Compound	Symmetry	Method	Result
BiRhO3	Cmcm	DFT (r2SCAN)	V<sub>zz</sub>(Bi) -30.9 ×10²¹ V/m²; EFG asymmetry parameter η at the Bi site 0.13; unsigned quadrupole coupling constant (QCC) of Bi 315 MHz; highest Bi NQR frequency 52.4 MHz; V<sub>zz</sub>(Rh) -4.48 ×10²¹ V/m²; EFG asymmetry parameter η at the Rh site 0.53
Ca<sub>3</sub>In<sub>3</sub>NiSi<sub>2</sub>	P-62m	DFT (r2SCAN)	bulk modulus 64 GPa
AuBa<sub>2</sub>IrN	P4/mmm	r²SCAN+rVV10	ε<sub>2</sub>^inter(3 eV) 6.2; ε<sub>2</sub>^inter(5 eV) 6.1
VZn15	P-6m2	DFT (r2SCAN)	shear modulus 35.1 GPa; tensile modulus 93.7 GPa; Poisson's ratio 0.34; volumetric mass density 7.54 g cm⁻³; bulk modulus 94.8 GPa; Ranganathan–Ostoja-Starzewski anisotropy index 0.10
Zr4GaC2Bi	P-6m2	DFT (r2SCAN)	electronic DOS at the Fermi energy 0.29 per eV per atom
CaCu	Cmcm	DFT (r2SCAN)	Fermi-level DOS projected onto Ca 3d orbitals (per eV per Ca atom) 0.49; Fermi-level DOS projected onto Cu 3d orbitals (per eV per Cu atom) 0.060
LaPd2As2	P4/nmm	DFT (r2SCAN)	average imaginary part of the interband relative permittivity (800–2500 nm) 34
PtS2	R-3m	r²SCAN+rVV10	effective hole mass parallel to the ab plane 1.1 m_0; c-axis hole effective mass 3.2 m_0